DFT results

Sm3Ga5SnO14 (space group #143) by r2SCAN => formation enthalpy -2.63 eV/atom
LaCo2NiB2 (space group #65) by PBEsol => formation enthalpy -0.42 eV/atom
Y2PtN2 (space group #139) by r²SCAN+D4 => formation enthalpy -1.68 eV/atom
CsAgTe (space group #194) by r2SCAN => formation enthalpy -0.79 eV/atom
KNbN2 (space group P41212) by r2SCAN => formation enthalpy -1.00 eV/atom
Zr3B2N2 (space group #166) by r2SCAN => formation enthalpy -1.55 eV/atom
PbTh2ON (space group #119) by r2SCAN => formation enthalpy -2.22 eV/atom
Sr2AlSbO6 (space group #87) by HSE06 => formation enthalpy -2.59 eV/atom